DFT results

revPBE predicts that ordered Mg0.5Zn0.5O in P3m1 ((0001) in-plane biaxial strain of +2%) has an average electron effective mass of 0.24 m₀.
r2SCAN meta-GGA predicts that Ge2HfTiO6 in Fm-3m has an average electron effective mass of 0.29 m₀.
DFT (PBE) gives PbZrO2Se in P4/mmm an average electron effective mass of 0.14 m₀.
r2SCAN meta-GGA predicts that 2H-AlN (+1.6% [0001] uniaxial strain) has an average electron effective mass of 0.30 m₀.
optB88-vdW predicts that karrooite (MgTi2O5) in Cmcm (-2% biaxial strain in the (100) plane) (remark: doubtful) has an average electron effective mass of 1.76 m₀.
DFT (PBE) gives Sc3TaO7 in C2221 ((001) in-plane biaxial strain of -2%) an average electron effective mass of 1.40 m₀.
revTPSS gives KSbF6 in P42/mcm an average electron effective mass of 0.98 m₀.
DFT (PBE) gives K6ZnTe4 in P63mc (+2% (0001) biaxial strain, out-of-plane dimension fixed) an average electron effective mass of 0.26 m₀.